the third transition state in the aqueous oxidation of the Ge-Si bond of GeH(OH)2-SiH3 (a cluster model of SiGe) by H2O2 with HCl, 3 further explicit waters, etchant at 1 mol/L, its parts already together, multistep oxidation; at this point: 3 H transfers / B3LYP-D4/C-PCM / Ge-Si distance (bond to the leaving group): 5.573 Å / magnitude of the imaginary frequency: 817 cm-1
first activated complex formed as HF splits the germanium–silicon bond of Ge(SiH₃)(OH)₂-SiH₃ (a cluster mimicking SiGe) in aqueous solution, 2 further explicit waters, etchant at 1 mol/L, direct path with no adduct; at this point: Ge-F forms, Ge-Si breaks and 2 H transfers / B3LYP-D4/C-PCM / Ge-Si distance (bond to the leaving group): 3.701 Å / magnitude of the imaginary frequency: 45 cm-1 / Ge-F distance (forming bond): 1.811 Å / angle between the forming bond and the bond to the leaving group: 157 degrees